Task: estimate the r2SCAN result for HfO2 (polar orthorhombic, No. 29) doped with Sc and Nb on 12.5% and 12.5% of the cation sites respectively (stress-free, one quasi-random Hf24Sc4Nb4O64 cell, single domain, axis 1 the long one and 3 along the polarization as counted from fluorite) (remark: not checked against measurements).
Answer: piezoelectric charge coefficient (d33) -1.4 pm/V, piezoelectric charge coefficient (d31) -6.1 pm/V, piezoelectric charge coefficient (d32) -2.1 pm/V, piezoelectric charge coefficient (d15) -5.0 pm/V, piezoelectric charge coefficient (d24) 7.4 pm/V and effective piezoelectric coefficient d33,f of a clamped film along c -3.46 pm/V

Task: estimate the HSE06 on r2SCAN geometries result for an In atom (bonded to 5 O; 3.80 Å from the defect) at an O vacancy (charge 0; the missing O was bonded to 1 In, 1 Ga and 2 Zn; nearest metals Ga at 1.6 Å, In at 1.7 Å, Zn at 2.4 Å, Zn at 2.5 Å and Zn at 3.5 Å) in amorphous In-Ga-Zn oxide (In:Ga:Zn = 4:1:1) (remark: such values missed their lab check, which had only other elements; a learned potential made the glass).
Answer: indium-115 quadrupolar coupling C_Q 65 MHz

Task: estimate the DD-RSH-CAM result for chlorine in an interstitial position in 3C-SiC (F-43m) (remark: a lower state may be missing; this method missed its lab check).
Answer: E(0/+1) - E_VBM 2.25 eV and donor ionization energy (0/+1) 0.19 eV

Task: estimate the HSE06 on r2SCAN geometries (VASP) result for substitutional S solute on the As site at a coherent (111) twin boundary in cubic BAs (F-43m) (a rotation twin, charge +1) (remark: not checked against measurements; uncertain by about 0.005 eV from the potential step across the fault).
Answer: dopant segregation energy at the site closest to the fault plane, taken from the side of the polar fault with the lower dopant energy, negative values meaning segregation is favored 0.054 eV and minimum segregation energy over sites near the planar fault, for the side of the polar fault on which the defect has the lower energy, negative if bound to the fault -0.002 eV